First-principles data

SiO2 on fully strained Si0.75Ge0.25(001) (a_∥ = a_Si), Si dangling bond (backed by two Si and one Ge, a centre of the Pb family) near the interface, 0.9 Å into the Si0.75Ge0.25 from interface 1, total charge +1, reaction: Si-H + H on an anion → bare Si + H2 by r2SCAN + transition-state theory with a kT/h prefactor (remark: one path at one site in one model; the reactants have a lower arrangement; a lower spin state wasn't relaxed; the same calculation in HSE06 missed its lab check) → log10 of the zero-point-corrected forward rate per second (at 125 °C) 7.7, log10 of the zero-point-corrected forward rate per second (at 400 °C) 10.1
diffusion of the Al self-interstitial along the coincidence interface of NiAl(110) with Si-terminated 3C-SiC(111), matched at 10:14 surface cells, rotated by 10.9°, SiC strained by 1.4% and -0.6% by GGA-PBEsol (remark: the same calculation in r2SCAN missed its lab check; an idealized interface; the defect's lowest form includes an antisite, and might come apart; a path might leave an antisite behind) → migration barrier (along [1-10]) 1.38 eV
clean (0001) facet of Ru, reaction CoCp(CO)2 → C7H4CoO2* + H* (by C-H scission; CoCp(CO)2 = dicarbonyl(cyclopentadienyl)cobalt) at a full inhibitor layer of butanethiol (bound by BuSH → C4H9S* + ½ H2; 5.7 per nm²), 1.57 nm² cell, gas at 10 Pa by transition-state theory on r2SCAN+rVV10 (remark: not checked against measurements; a higher saddle may lie on the way; an unconfirmed saddle; the inhibitors move aside, over an unknown barrier; with estimated vibrations) → log10 of the prefactor of the reaction from the adsorbed state in s⁻¹ (250 °C) 11.6, log10 of the rate constant of the reaction from the adsorbed state in s⁻¹ (250 °C) -15.3
germanium (100)-(2×1) surface, dimer dangling bonds each saturated by one H, reaction Ge-H* + Sn(NMe2)4 → Ge-Sn(NMe2)3* + HNMe2 (ligand exchange on a hydrogen-ended surface), 1.28 nm² cell by r2SCAN+rVV10 → zero-point correction to the activation barrier (from the adsorbed state) -0.03 eV, zero-point correction to the transition-state energy (relative to the separated reactants) -0.02 eV, zero-point correction to the adsorption energy before reaction 0.01 eV, zero-point correction to the reaction energy (from the separated reactants to the separated products) 0.10 eV
surface reaction cyclo[CCH2CH2CHCCH2CH2CH](ads) → cyclo[CCH2CH2CHCCHCH2CH](ads) + H(ads) on Ir(111) by optB88-vdW//rev-vdW-DF2 (remark: the same calculation in rev-vdW-DF2 missed its lab check) → activation barrier from the adsorbed reactant 0.41 eV
monoclinic HfO2, Ti in an interstitial position (Ti_i), charge -1, spin 1/2, about C1 symmetry, nucleus: O with 4 Hf at 2.12 to 2.24 Å, 4.53 Å from the atom with the most spin by PBEsol on HSE06 geometries → isotropic ¹⁷O hyperfine coupling a -3.85 MHz, axial ¹⁷O hyperfine coupling b (A∥ = a + 2b) -1.35 MHz, net spin on the atom (in its Voronoi cell) 0.011 electrons
the reaction Mo(CH2CCH2)* → Mo* + CH2CCH2* on Mo(111) by RPBE//rev-vdW-DF2 (remark: the saddle has no imaginary mode on a rigid slab) → activation barrier from the adsorbed reactant 0.79 eV
amorphous InGaZnO_x (In/Ga/Zn molar ratio 5/1/3), O atom (bonded to 3 In and 1 Zn; 2.46 Å from the defect) at interstitial H (charge -1; as H on metal; nearest metals In at 1.9 Å, In at 2.1 Å, Ga at 2.2 Å, Zn at 3.0 Å and Zn at 3.1 Å) by LAK on r2SCAN geometries (remark: such values missed their lab check; a learned potential made the glass; usually not the lowest form at this charge) → quadrupole coupling C_Q of ¹⁷O 3.19 MHz
molybdenum on the niobium sublattice at the 180-degree (11-20) domain wall in R3c-phase LiNbO3, the Y wall, charge +1, defect at (0, 0, 0) of the non-polar parent's rhombohedral cell, one defect per 82 Å² of wall by HSE06 on r2SCAN+rVV10 geometries (remark: not checked against measurements; uncorrected for its images' field, which can attract the wall) → barrier for the wall to step through the defect (easier direction) 0.243 eV, barrier for the wall to step through the defect (harder direction) 0.246 eV, highest overall climb for the wall to pass the defect (easier direction) 0.263 eV, highest overall climb for the wall to pass the defect (harder direction) 0.265 eV
alpha-GaN, P-for-N substitution (P_N), neutral, averaged over directions by r2SCAN + T-matrix and Boltzmann transport (remark: this method missed its lab check) → lattice thermal conductivity at 300 K (1e17 defects/cm³) 240 W/(m K), lattice thermal conductivity at 300 K (1e18 defects/cm³) 239 W/(m K), lattice thermal conductivity at 300 K (1e19 defects/cm³) 226 W/(m K), lattice thermal conductivity at 300 K (1e20 defects/cm³) 164 W/(m K), lattice thermal conductivity at 300 K (1e21 defects/cm³) 79.9 W/(m K)
bare Mo(110) against amorphous Si3N4 having 4.3 NH2 and 4.3 NH sites per nm², initial uptake of MoCl5 after the inhibitor tris(dimethylamino)(methyl)silane (100 Pa; a full layer wherever it stays), precursor at 10 Pa by transition-state theory on rev-vdW-DF2//r2SCAN+rVV10 (no better than guessing on published processes) (remark: this method missed its lab check on sticking probabilities; first steps on ideal surfaces, not a film's selectivity; one patch of a glass that a learned potential made; the slab has a lower form; this approach missed its lab check on selectivity; uptake on Mo(110) may be too high; uptake on Si3N4 may be too high) → log10 of the uptake rate on Mo(110) over that on Si3N4 (250 °C) 0.0
Cl-covered Si(001)-(2×1) whose reaction site has one C atom directly underneath, reaction GeH4(g) + Cl* → H* + GeH3Cl(g) (exchange with a surface group; the two bonds swap partners) at a surface Si atom, 2.36 nm² cell by RPBE//r2SCAN+rVV10 (remark: not checked against measurements) → activation barrier (from the adsorbed state) 2.08 eV, transition-state energy (relative to the separated reactants) 2.16 eV, reverse barrier (from the adsorbed products) 2.15 eV, overall barrier (largest rise from any state to a later one, desorption included) 2.16 eV
Al6Ru in Cmcm, r2SCAN structure, axes b < a < c by LAK → ballistic conductance per area (across the (111) plane) 0.312 ×10¹⁵ S/m²
wurtzite BeO in P63mc, Cr-for-Be substitution (Cr_Be), charge -1, 5 unpaired electrons, no free-carrier scattering, averaged over directions by HSE06 (partly with r2SCAN force constants) + T-matrix and Boltzmann transport (remark: the same calculation in r2SCAN missed its lab check on dopants that give free carriers; the defect's scattering is probably a little low; leaves out scattering by the defect's spin or reorientation) → threshold defect concentration (lowering the lattice thermal conductivity at 300 K by 10%) 5.1e+18 cm⁻³, threshold defect concentration (lowering the lattice thermal conductivity at 300 K by 50%) 6.5e+19 cm⁻³
gaseous zirconium tetrachloride (ZrCl4), Zr atom (bonded to 4 Cl), isolated molecule by r2SCAN on r2SCAN+rVV10 geometries → Bader charge of Zr (ground state) 2.33 e, Bader charge of Zr (with the core hole, counting its charge) 2.26 e
V2CAs in P63/mmc, r2SCAN structure by PBEsol + Boltzmann transport with a constant mean free path (remark: the same calculation in r2SCAN missed its lab check) → ordinary weak-field Hall coefficient at 295 K (negative if electron-like) (field along a) -0.823 ×10⁻¹⁰ m³/C, ordinary weak-field Hall coefficient at 295 K (negative if electron-like) (field along c) -3.17 ×10⁻¹⁰ m³/C, ordinary weak-field Hall coefficient at 295 K (negative if electron-like) (averaged over directions) -1.60 ×10⁻¹⁰ m³/C
intermediate in the aqueous cleavage of the Si-Ge bond of Si(OSiH3)(GeH3)2-GeH3 (a cluster model of SiGe under its native oxide) by HF, 3 further explicit waters, etchant at 1 mol/L, associative path; at this point: adduct by ωB97M-V/SMD//B3LYP-D4 → Si-Ge Wiberg bond order (bond to the leaving group) 0.94, intrinsic atomic orbital charge on the central Si 0.71 e, intrinsic atomic orbital charge on the leaving Ge 0.20 e, Si-F Wiberg bond order (new bond) 0.38
low-density a-InGaZnO4 (ρ = 5.53 g/cm³), O atom (bonded to 2 In and 2 Zn at 2.05 to 2.14 Å), defect-free, quenched sample 6 by r2SCAN with semicore states (remark: such values missed their lab check; a learned potential made the glass) → quadrupole coupling C_Q of ¹⁷O -3.15 MHz
one H atom captured in an O vacancy in a-InGaZnO_x (In:Ga:Zn = 1:3:2), mean over sites by DD-PBE0 (remark: a learned potential made the glass; not checked against measurements) → lowest single-hop barrier (charge +1, from H on metal to a hydroxyl) 1.33 eV, lowest single-hop barrier (charge +1, H moves among the metals) 1.76 eV
diamond cubic Si in Fd-3m, interstitial Zn, net spin 0 μB at charge +2 and 1 μB at charge +1 by HISS (remark: such values missed their lab check) → relaxation energy (charge +2, from the geometry of charge +1) 0.01 eV, Huang Rhys factor (charge +2, from the geometry of charge +1) 0.32, effective phonon energy (charge +2, along the +2/+1 configuration coordinate) 35 meV, relaxation energy (charge +1, from the geometry of charge +2) 0.01 eV, Huang Rhys factor (charge +1, from the geometry of charge +2) 0.32, effective phonon energy (charge +1, along the +2/+1 configuration coordinate) 35 meV
AlF3* → AlF2* + F* on the Al-terminated RuAl(100) surface by harmonic transition-state theory on r2SCAN+rVV10//rev-vdW-DF2 (remark: the same calculation in rev-vdW-DF2 missed its lab check on barriers) → log10 of the forward rate constant in s⁻¹ (200 °C) -2.3, log10 of the forward rate constant in s⁻¹ (300 °C) 0.4, log10 of the forward rate constant in s⁻¹ (400 °C) 2.3, log10 of the backward rate constant in s⁻¹ (300 °C, per site at unit coverages) 8.5, log10 of the reaction probability per collision from the gas (300 °C) 0.0
homogeneous gas reaction in which NbCl5 and Al(CH3)3 swap ligands to yield Nb(CH3)Cl4 and Al(CH3)2Cl by ωB97M-V//ωB97X-D3(BJ) → Eckart tunneling factor at the highest transition state (100 °C) 1, Eckart tunneling factor at the highest transition state (200 °C) 1, Eckart tunneling factor at the highest transition state (300 °C) 1, Eckart tunneling factor at the highest transition state (400 °C) 1
gas-phase oxidative addition Ru(cymene) + HCl → RuH(cymene)Cl, cymene: p-cymene by r2SCAN-D4//ωB97X-D3(BJ) (ωB97X-V for some structures) (remark: the same calculation in ωB97M-V missed its lab check on transition metals' reaction enthalpies) → reaction enthalpy at 298 K -271.7 kJ/mol
gaseous cyclo[C(CH(CH3)2)CH2CH2CH(CH3)CH2CH] by PBE0-D3(BJ) → dipole moment 0.20 D, HOMO energy -6.56 eV, computed HOMO-LUMO gap 6.39 eV, zero-point energy 679.7 kJ/mol, standard entropy at 298 K 424 J/(mol K)
single C-for-Ti substitution 1.3 Å under the terminating Al plane of Al3Ti(110), C relaxes off the site by r2SCAN+rVV10 on rescaled rev-vdW-DF2 geometries (remark: the same calculation in rev-vdW-DF2 missed its lab check on pure metals; metastable, as a structure with a displaced host atom lies lower) → substitution energy (C taken from gaseous CH4 minus 2 H2, Ti returned to solid Ti) 4.67 eV, segregation energy (from the like site 4.0 Å deep, negative if this site is favored) 0.05 eV
Pca2_1 ZrO2 (001) slab in vacuum (6 cation layers), polar axis c, 1×2 cell, with 3 × (OH⁻ added on the positive face and H⁺ added on the negative face) per 53 Å² cell by r2SCAN+rVV10 (remark: not checked against measurements) → mean bond length of OH bound to 2 cations (at the polarization's positive face) 2.21 Å, mean Bader charge of OH bound to 2 cations (at the polarization's positive face) -0.69 e
rearranged form of fluorinated rutile TiO2(110), with terminal F and bridging F, after replacing 1.7 O per nm² by 2 F each, 1.15 nm² cell by r2SCAN+rVV10 (remark: a rebuilt layer, which a real surface needn't reach; sensitive to the slab's thickness) → mean Bader charge (added F bonded to 2 Ti) -0.70 e, mean F-Ti bond length (added F bonded to 2 Ti) 2.005 Å
AlCu in C2/m, Al monovacancy (V_Al), the 4i Al site whose nearest neighbor is Cu at 2.50 Å, cell with β = 125° by LAK + defect scattering theory (remark: not checked against measurements) → residual resistivity in the dilute limit (averaged over directions) 9.57 μΩ cm per at.%
Ni in Fm-3m, one chlorine atom captured by a single vacancy, ferromagnetic, vacancies in equilibrium, under 1 bar each of HCl and H2, if no compound forms by r2SCAN on rescaled RPBE geometries (remark: not checked against measurements; this functional tends to overestimate metals' moments) → log10 of the solubility in Cl atoms per host atom (100 °C) -48.7, log10 of the solubility in Cl atoms per host atom (400 °C) -28.4, log10 of the solubility in Cl atoms per host atom (800 °C) -18.9
clean Co(0001) single-crystal surface, ordered monolayer of the amine C6H7N (R-NH2 → RNH2*, R = phenyl), 4.76 molecules per nm², 2 per cell by r2SCAN+rVV10 on rev-vdW-DF2 geometries (remark: not checked against measurements; uncertain by about 0.2 μB) → change in the ferromagnetic slab's spin moment on coating -0.1 μB per molecule
gaseous WO, name: tungsten monoxide by ωB97M-V//ωB97X-D3(BJ) → W 5d share of the extra electron's orbital in the relaxed anion 51 %, O 2p share of the extra electron's orbital in the relaxed anion 18 %, share of the extra electron's orbital in the relaxed anion that lies outside the free atoms' occupied shells 31 %, root-mean-square radius of the extra electron's orbital in the relaxed anion 2.0 Å
aqueous cleavage of the Si-O bond of Si(CH3)3-OSiH3 (a cluster model of a low-k organosilicate) by water (helped by H2PO4⁻), 3 further explicit waters, etchant at 1 mol/L, direct path with no adduct by ωB97M-V/C-PCM//B3LYP-D4 (remark: this method missed its lab check; the change with temperature is unreliable) → log10 of the Eyring rate per bond in s⁻¹ (80 °C, 1 mol/L of etchant) -10.9, log10 of the Eyring rate per bond in s⁻¹ (160 °C, 1 mol/L of etchant) -8.0